Relaxed structures from a DFT study of the aqueous equilibrium [Ce(C2H4O2)(OH)(H2O)7]³⁺ ⇌ [Ce(C2H3O2)(OH)(H2O)5]²⁺ + 2 H2O + H⁺; ligand, in any protonation state: acetate

They can include metastable forms and fragments. Learned potentials proposed many of the starting structures.

A dissolved species (2 C, 1 Ce, 16 H and 9 O atoms, charge +2, singlet), relaxed in B3LYP-D4 in a continuum of water:
28
pbc="F F F"
Ce 0.092 0.729 -0.032
O -0.662 -1.212 -0.907
C -1.158 -2.369 -0.599
C -1.374 -3.32 -1.746
O -1.444 -2.684 0.572
H -1.785 -4.275 -1.396
H -0.415 -3.489 -2.261
H -2.06 -2.859 -2.473
O -0.773 -0.546 1.926
O -0.424 1.821 -1.713
O 1.833 2.59 -0.092
O -2.386 1.01 0.243
O 1.954 -0.008 -1.603
O -0.183 2.365 1.845
O 2.08 -0.199 1.197
H -1.05 -1.439 1.556
H -0.155 -0.72 2.653
H -0.27 2.773 -1.843
H 2.356 2.559 -0.909
H 2.482 2.534 0.629
H -2.719 0.887 1.147
H -2.76 1.849 -0.071
H 1.681 0.063 -2.533
H 2.216 -0.936 -1.485
H -0.693 2.05 2.609
H 0.596 2.816 2.211
H 2.945 0.136 0.91
H 2.076 -0.126 2.165

A dissolved species (2 C, 1 Ce, 14 H and 8 O atoms, charge +2, singlet), relaxed in B3LYP-D4 in a continuum of water:
25
pbc="F F F"
Ce 0.112 -0.453 0.362
O 0.452 0.155 -1.937
C -0.777 0.427 -2.154
C -1.246 0.858 -3.506
O -1.594 0.289 -1.188
H -1.619 -0.037 -4.032
H -0.422 1.29 -4.088
H -2.079 1.568 -3.413
O 2.154 -1.804 -0.086
O -0.66 -2.328 -0.01
O -1.849 -0.582 1.898
O 2.242 0.967 0.393
O -0.429 1.902 1.038
O 1.058 -0.897 2.612
H -1.595 -2.583 -0.085
H 2.277 1.591 -0.352
H 0.577 -0.523 3.369
H 0.094 2.302 1.752
H -2.248 0.237 2.233
H -1.353 2.143 1.211
H 2.146 -2.745 0.154
H 2.353 1.511 1.19
H -2.586 -1.165 1.653
H 2.997 -1.444 0.235
H 1.995 -0.682 2.753

A dissolved species (2 C, 1 Ce, 18 H and 10 O atoms, charge +2, singlet), relaxed in B3LYP-D4 in a continuum of water:
31
pbc="F F F"
Ce 0.391 -0.459 -0.05
O -0.662 1.535 -0.308
C -0.518 2.802 -0.087
C -1.27 3.724 -1.01
O 0.2 3.242 0.832
H -0.905 3.573 -2.039
H -1.137 4.773 -0.719
H -2.339 3.461 -1.001
O 1.15 1.014 1.877
O -0.383 -2.929 0.15
O 1.94 -1.632 1.563
O -0.911 -0.761 2.137
O -0.226 -0.675 -2.49
O 1.851 -2.17 -1.311
O 2.024 0.559 -0.849
O -2.178 -0.748 -0.55
H 2.116 1.035 1.964
H 0.875 1.935 1.593
H -0.967 -3.214 -0.572
H -0.892 -3.076 0.964
H 1.968 -2.595 1.437
H 1.725 -1.499 2.5
H -1.869 -0.614 2.08
H -0.572 -0.085 2.747
H 0.309 -1.361 -2.923
H -1.151 -0.968 -2.557
H 1.766 -3.072 -0.963
H 2.799 -1.965 -1.286
H 2.156 1.513 -0.714
H -2.644 0.085 -0.375
H -2.647 -1.427 -0.039

A dissolved species (2 C, 1 Ce, 16 H and 9 O atoms, charge +2, singlet), relaxed in B3LYP-D4 in a continuum of water:
28
pbc="F F F"
Ce -0.544 -1.072 0.625
O -0.583 1.18 -0.81
C 0.289 1.841 -1.381
C 0.014 2.715 -2.564
O 1.543 1.841 -0.978
H 0.779 2.552 -3.338
H 0.087 3.768 -2.244
H -0.989 2.521 -2.961
O 0.145 -1.626 -1.782
O -1.923 0.634 1.94
O -2.648 -0.62 -0.765
O -0.046 -1.295 3.154
O 1.584 0.475 1.299
O 1.626 -2.462 0.679
O -1.398 -2.659 0.939
H 1.636 1.3 -0.138
H 1.097 -1.768 -1.904
H -0.103 -0.956 -2.44
H -2.073 1.482 1.492
H -1.582 0.858 2.821
H -2.962 -1.353 -1.318
H -2.455 0.112 -1.375
H 0.03 -2.214 3.455
H 0.766 -0.857 3.454
H 2.386 -0.015 1.547
H 1.408 1.082 2.038
H 2.389 -2.098 0.201
H 1.527 -3.37 0.351

A dissolved species (2 C, 1 Ce, 14 H and 8 O atoms, charge +2, singlet), relaxed in B3LYP-D4 in a continuum of water:
25
pbc="F F F"
Ce -0.463 0.132 -0.573
O 1.575 0.516 0.744
C 1.162 -0.169 1.732
C 2.011 -0.376 2.946
O 0.005 -0.704 1.644
H 1.387 -0.545 3.833
H 2.624 -1.277 2.776
H 2.686 0.478 3.094
O 1.163 -1.34 -1.721
O -0.909 2.355 0.447
O 1.065 1.707 -1.759
O -1.287 -2.24 -0.766
O -1.573 0.531 -2.263
O -2.701 0.124 0.531
H -1.825 2.676 0.408
H 1.934 -0.893 -2.107
H -0.744 -2.891 -0.29
H -3.43 -0.268 0.022
H -1.308 0.336 -3.18
H 1.995 1.699 -1.477
H 0.831 -1.947 -2.403
H -0.354 3.081 0.115
H -2.73 -0.298 1.406
H -2.19 -2.359 -0.429
H 1.076 1.675 -2.729

A dissolved species (2 C, 1 Ce, 16 H and 9 O atoms, charge +2, singlet), relaxed in B3LYP-D4 in a continuum of water:
28
pbc="F F F"
Ce 0.252 -0.026 -0.545
O -0.971 0.377 1.555
C -1.555 -0.752 1.533
C -2.552 -1.129 2.584
O -1.289 -1.543 0.57
H -3.55 -0.824 2.225
H -2.346 -0.6 3.524
H -2.561 -2.216 2.737
O 0.806 2.252 0.412
O 2.654 0.274 -1.243
O 1.716 -0.504 1.507
O -0.461 -0.961 -2.25
O 0.59 1.763 -2.368
O 1.39 -2.293 -0.556
O -1.977 1.111 -0.918
H -1.219 -1.564 -2.331
H 3.136 -0.558 -1.381
H 1.551 -2.677 0.321
H 1.567 0.127 2.23
H 0.372 2.668 -2.089
H 0.666 2.313 1.371
H -2.14 1.884 -0.354
H 2.707 0.76 -2.083
H 1.721 2.541 0.261
H 0.899 -2.966 -1.054
H 0.04 1.594 -3.15
H -2.116 1.416 -1.829
H 2.669 -0.467 1.324

A dissolved species (2 C, 1 Ce, 16 H and 9 O atoms, charge +2, singlet), relaxed in B3LYP-D4 in a continuum of water:
28
pbc="F F F"
Ce -0.291 -0.355 0.908
O 0.087 0.53 -1.423
C 0.057 1.68 -1.896
C 0.256 1.944 -3.354
O -0.178 2.73 -1.157
H 0.877 2.839 -3.5
H -0.733 2.146 -3.801
H 0.701 1.072 -3.846
O -1.61 -1.146 2.31
O 0.978 0.089 3.062
O -0.484 1.786 1.202
O 2.165 -0.105 0.319
O 0.935 -2.5 1.622
O -0.813 -2.247 -0.719
O -2.565 0.092 -0.126
H -0.33 2.447 -0.178
H -1.38 -1.449 3.204
H 1.556 0.869 3.026
H 1.551 -0.649 3.327
H -1.175 2.178 1.76
H 2.382 -0.215 -0.621
H 2.809 -0.643 0.808
H 0.363 -3.278 1.715
H 1.652 -2.775 1.028
H -1.049 -1.943 -1.611
H -0.088 -2.881 -0.844
H -2.539 0.474 -1.018
H -3.135 -0.691 -0.195

A dissolved species (2 C, 1 Ce, 12 H and 7 O atoms, charge +2, singlet), relaxed in B3LYP-D4 in a continuum of water:
22
pbc="F F F"
Ce 0.331 0.533 -0.249
O -1.535 -0.888 -0.741
C -2.158 -0.612 0.338
C -3.465 -1.259 0.662
O -1.605 0.21 1.14
H -4.016 -1.495 -0.258
H -4.06 -0.62 1.328
H -3.249 -2.204 1.188
O -0.441 2.203 -1.152
O 2.56 1.42 -0.776
O 0.862 -0.67 -2.333
O 1.596 -1.36 0.679
O 0.932 1.487 1.918
H -0.657 3.022 -0.669
H 3.312 0.805 -0.82
H 2.665 2.036 -1.52
H 1.798 -0.762 -2.58
H 0.453 -1.539 -2.481
H 2.098 -1.906 0.05
H 2.198 -1.169 1.419
H 0.51 1.142 2.723
H 1.87 1.625 2.134

A dissolved species with 12 outer waters (2 C, 1 Ce, 40 H and 21 O atoms, charge +2, singlet), relaxed in B3LYP-D4 in a continuum of water:
64
pbc="F F F"
Ce -1.526 0.079 0.286
O -2.242 0.979 2.427
C -2.374 -0.148 3.012
C -2.94 -0.225 4.397
O -2.046 -1.196 2.378
H -4.037 -0.305 4.311
H -2.705 0.686 4.963
H -2.569 -1.116 4.92
O -0.759 2.437 0.511
O 2.135 -2.149 -0.955
O 0.538 -0.282 1.599
O -3.533 -0.131 -0.103
O 0.458 -0.121 -1.247
O -1.446 -2.261 -0.327
O -1.968 1.28 -1.89
H -3.889 -0.516 -0.953
H 2.767 -1.832 -0.27
H -0.711 -2.826 0.024
H 0.527 -0.071 2.572
H 1.063 -0.909 -1.097
H -0.128 2.621 1.256
H -2.862 1.653 -1.914
H 1.614 -2.844 -0.495
H -0.37 2.818 -0.295
H -1.541 -2.427 -1.3
H 1.067 0.659 -1.271
H -1.354 2.029 -2.085
H 1.304 0.198 1.247
O 0.541 0.578 4.134
H 1.336 0.344 4.636
H 0.719 1.479 3.777
O 3.708 -1.177 1.124
H 4.669 -1.298 1.135
H 3.556 -0.203 1.154
O 1.012 2.778 2.533
H 1.243 3.684 2.79
H 1.814 2.408 2.086
O 3.044 1.543 1.145
H 3.878 2.003 1.326
H 2.801 1.786 0.216
O 2.172 2.003 -1.378
H 1.486 2.641 -1.687
H 2.808 1.922 -2.105
O -0.07 3.225 -2.336
H -0.317 4.161 -2.401
H 0.06 2.907 -3.274
O 0.57 -3.758 0.676
H 1.082 -3.485 1.483
H 0.51 -4.724 0.7
O 0.157 2.093 -4.754
H 0.075 1.137 -4.519
H 1.023 2.175 -5.181
O -4.359 -1.26 -2.419
H -3.515 -1.672 -2.724
H -4.58 -0.603 -3.097
O 2.144 -2.865 2.705
H 1.645 -2.322 3.334
H 2.713 -2.225 2.216
O -0.098 -0.54 -3.887
H 0.661 -1.024 -4.248
H 0.134 -0.37 -2.937
O -1.921 -2.405 -2.993
H -1.886 -3.233 -3.495
H -1.288 -1.787 -3.437

A dissolved species with 12 outer waters (2 C, 1 Ce, 40 H and 21 O atoms, charge +2, singlet), relaxed in B3LYP-D4 in a continuum of water:
64
pbc="F F F"
Ce -0.5 0.226 -0.131
O -1.465 0.097 2.152
C -2.278 -0.839 1.901
C -3.137 -1.435 2.974
O -2.331 -1.284 0.708
H -4.158 -1.592 2.597
H -3.147 -0.801 3.869
H -2.722 -2.423 3.235
O 0.346 2.166 1.256
O 1.83 0.351 -0.866
O 1.122 -0.751 1.69
O -1.407 -0.291 -1.942
O -0.371 2.283 -1.593
O 0.134 -2.224 -0.6
O -2.574 1.647 0.078
H -1.789 -1.19 -2.091
H 2.125 -0.432 -1.402
H 0.159 -2.756 0.233
H 1.164 -0.147 2.473
H 0.152 3.018 -1.204
H 0.804 1.905 2.094
H -2.527 2.234 0.872
H 2.234 1.147 -1.293
H 0.901 2.836 0.787
H -0.564 -2.634 -1.165
H 0.023 2.153 -2.491
H -2.584 2.245 -0.687
H 2.015 -0.748 1.309
O -1.151 2.043 4.758
H -1.537 2.503 3.977
H -1.051 2.731 5.434
O 4.633 -3.334 -2.205
H 5.153 -3.192 -1.398
H 4.504 -4.296 -2.244
O -3.816 -3.364 -0.21
H -3.333 -2.63 0.244
H -3.663 -4.147 0.34
O 1.513 3.936 -0.386
H 1.632 4.895 -0.322
H 2.193 3.594 -1.014
O -1.979 -2.969 -2.157
H -2.71 -3.27 -1.559
H -2.011 -3.52 -2.953
O 1.161 1.166 3.625
H 0.367 1.466 4.142
H 1.943 1.437 4.128
O 2.921 2.488 -2.178
H 3.84 2.43 -2.478
H 2.348 2.379 -2.977
O 0.485 -0.664 -4.015
H -0.198 -0.547 -3.317
H 1.208 -1.139 -3.552
O -1.98 3.152 2.308
H -2.106 4.112 2.26
H -1.078 2.979 1.946
O 0.197 -3.33 1.894
H 0.892 -3.974 2.092
H 0.595 -2.451 2.084
O 0.971 1.968 -3.971
H 0.856 0.989 -4.119
H 0.719 2.408 -4.796
O 2.291 -1.888 -2.266
H 3.11 -2.435 -2.214
H 1.626 -2.29 -1.664

A dissolved species with 12 outer waters (2 C, 1 Ce, 38 H and 20 O atoms, charge +2, singlet), relaxed in B3LYP-D4 in a continuum of water:
61
pbc="F F F"
Ce 0.476 0.516 0.678
O 2.498 0.863 2.034
C 2.013 0.28 3.053
C 2.813 0.102 4.305
O 0.823 -0.177 2.977
H 2.169 0.21 5.188
H 3.216 -0.924 4.303
H 3.65 0.811 4.34
O 2.112 -1.025 -0.399
O 0.024 2.744 1.53
O 2.113 1.947 -0.652
O -0.532 -1.759 0.433
O -0.6 0.99 -1.013
O -1.858 0.561 1.714
H -0.908 3.046 1.369
H 2.864 -0.651 -0.936
H -0.306 -2.394 1.172
H -2.448 -0.03 1.173
H -0.494 0.459 -1.852
H 3.031 1.687 -0.473
H 1.67 -1.667 -1.005
H 0.623 3.461 1.192
H -1.869 0.202 2.616
H -1.519 -1.701 0.349
H 1.975 1.776 -1.62
O 0.486 -2.612 -1.93
H 0.567 -3.559 -2.118
H -0.039 -2.53 -1.098
O -2.83 2.399 -1.568
H -2.661 3.084 -2.233
H -1.947 1.993 -1.376
O 2.889 -2.621 1.772
H 2.707 -2.062 0.984
H 3.479 -3.322 1.456
O -0.493 -0.441 -3.302
H -1.475 -0.453 -3.262
H -0.198 -1.312 -2.949
O 0.333 -3.382 2.365
H 0.211 -4.323 2.168
H 1.295 -3.204 2.202
O -3.117 -1.15 0.069
H -3.905 -1.695 0.307
H -3.226 -0.867 -0.869
O -2.643 3.203 1.157
H -2.804 3.091 0.195
H -2.662 2.283 1.491
O -3.211 -0.201 -2.563
H -4.001 -0.382 -3.095
H -3.248 0.76 -2.349
O 1.796 4.467 0.441
H 1.402 5.13 -0.147
H 2.018 3.704 -0.138
O 1.823 1.216 -3.264
H 1.87 1.85 -3.995
H 1 0.699 -3.406
O 3.983 -0.088 -2.083
H 3.329 0.319 -2.695
H 4.391 -0.81 -2.584
O -5.257 -2.673 0.855
H -6.119 -2.282 0.638
H -5.281 -3.552 0.445

A dissolved species with 12 outer waters (2 C, 1 Ce, 38 H and 20 O atoms, charge +2, singlet), relaxed in B3LYP-D4 in a continuum of water:
61
pbc="F F F"
Ce 0.485 0.578 0.078
O 2.66 -0.126 0.986
C 2.252 -0.218 2.185
C 3.142 -0.714 3.281
O 1.042 0.099 2.43
H 3.006 -0.101 4.183
H 2.832 -1.743 3.526
H 4.193 -0.719 2.967
O 1.287 -1.033 -1.66
O 0.848 2.774 1.104
O 2.168 1.812 -1.279
O -0.354 -1.682 0.482
O -0.815 1.183 -1.462
O -1.632 0.94 1.358
H 0.075 3.108 1.633
H 1.69 -0.595 -2.45
H -0.77 -1.967 1.339
H -2.391 0.604 0.833
H -0.671 0.994 -2.43
H 1.952 2.771 -1.359
H 0.586 -1.606 -2.009
H 1.043 3.482 0.443
H -1.65 0.498 2.256
H -0.974 -1.995 -0.233
H 2.263 1.466 -2.199
O 2.153 0.546 -3.674
H 2.775 0.39 -4.4
H 1.248 0.639 -4.064
O -1.415 3.488 2.403
H -1.777 2.662 2.014
H -1.881 4.211 1.955
O 0.954 -3.937 3.38
H 0.908 -4.891 3.542
H 1.351 -3.843 2.478
O -1.346 3.896 -1.68
H -1.232 2.925 -1.549
H -1.932 4.18 -0.962
O -3.223 0.094 -0.759
H -2.467 0.584 -1.166
H -4.032 0.501 -1.102
O -2.139 -2.306 -1.429
H -2.694 -3.085 -1.268
H -2.709 -1.518 -1.237
O 1.246 4.359 -1.06
H 1.599 5.252 -1.189
H 0.298 4.366 -1.353
O -1.357 -2.681 2.784
H -0.575 -3.224 3.076
H -2.097 -3.298 2.683
O -1.371 -0.141 3.788
H -1.488 -1.095 3.57
H -0.408 -0.014 3.671
O -0.494 0.595 -4.09
H -1.043 1.064 -4.737
H -0.766 -0.363 -4.125
O -1.177 -2.003 -3.989
H -0.425 -2.604 -4.101
H -1.513 -2.17 -3.075
O 1.856 -3.414 0.841
H 1.127 -2.807 0.585
H 1.777 -4.168 0.238
